First-principles data

Task: estimate the rev-vdW-DF2 result for Mn2GeBr6 (No. 162) (ordered, space group P-31m, 33% unlike pairs).
Answer: volume 27 Å³/atom